Crystal & Space group & System & Functional & Remark & Result \\
\hline
NaTl$_4$Br$_3$I$_2$ & C2/m, No. 12 & - & PBEsol & - & transverse speed of sound in a polycrystal 1.025 km/s; elastic Debye temperature 103.4 K \\
GaVO4 & Cmcm & - & PBEsol & without LO-TO splitting & top optical phonon 947 cm-1 \\
BaMnSO & P2$_1$/m, No. 11 & - & HSE06 & - & calculated band gap 3.15 eV \\
ordered Sn$_{0.25}$Ge$_{0.75}$C$_2$ & P3m1, No. 156 & - & r2SCAN & without LO-TO splitting & top optical phonon 1187 cm-1 \\
Ge5SSeTe3 & Cm & (001) biaxial strain, ε = -2% & PET-OMAD-S (machine-learned potential) & without LO-TO splitting & top optical phonon 230 cm-1 \\
InBiO2 & P63/mmc & -1.2% biaxial strain in the (11-20) plane & HSE06 & - & volume 16.4 Å³/atom \\
intermetallic LaAu$_5$ & F$\bar{4}$3m, No. 216 & - & r2SCAN & - & electron-phonon coupling constant λ 0.694; electrons' mean free path at 300 K 2.987 nm \\
YHBr2 & P63/mmc & +2.4% biaxial strain in the (0001) plane, other dimensions held & LDA & - & energy relative to the unstrained cell 9.381 meV/atom; mean in-plane stress, positive in tension 2.902 GPa \\
ordered YTe$_{0.5}$Se$_{1.5}$ & P$\bar{4}$m2, No. 115 & - & PBEsol & - & bulk modulus 77 GPa \\
intermetallic NbNiSn & F$\bar{4}$3m, No. 216 & - & r2SCAN & - & density of states within about 0.2 eV of the Fermi level 1.148 states/eV per atom; mean Fermi velocity 2.412 10⁵ m/s; Drude plasma energy (mean over directions) 3.496 eV; resistivity times mean free path, ρλ (mean over directions) 11.02 10⁻¹⁶ Ω m² \\
intermetallic Ta$_5$W$_2$ & R$\bar{3}$m, No. 166 & - & EAM (force field) & - & shear modulus (Hill average) 87.18 GPa; Young's modulus (Hill average) 230.9 GPa; elastic constant C11 346.9 GPa; elastic constant C12 163.9 GPa; elastic constant C13 148.8 GPa; elastic constant C33 356.5 GPa \\
rubidium copper hafnium sulfide (Rb$_2$Cu$_2$HfS$_4$) & C222, No. 21 & +3% uniaxial strain along [001] & HSE06 & - & volume 25.4 Å³/atom \\
Ca$_4$N$_2$ClI & P$\bar{6}$m2, No. 187 & -3% uniaxial strain along [11-20], other dimensions held & HSE06 & - & lowest optical phonon at the zone centre (negative if imaginary) 62.70 cm⁻¹ \\
tantalum niobium titanium nitride (TaNb$_2$Ti$_2$N$_5$) & P3m1, No. 156 & - & SevenNet-l3i5 (machine-learned potential) & - & bulk modulus 275 GPa \\
francium yttrium selenide (FrYSe$_2$) & R$\bar{3}$m, No. 166 & -0.8% uniaxial strain along [11-20] & HSE06 & - & volume 33.2 Å³/atom \\
ZrMoSiGe & Pmm2, No. 25 & - & PBEsol & - & density of states within about 0.2 eV of the Fermi level 0.569 states/eV per atom; shear modulus (Hill average) 69.21 GPa; Young's modulus (Hill average) 180.3 GPa; Poisson's ratio (Hill average) 0.303; longitudinal speed of sound in a polycrystal 5.835 km/s; transverse speed of sound in a polycrystal 3.103 km/s \\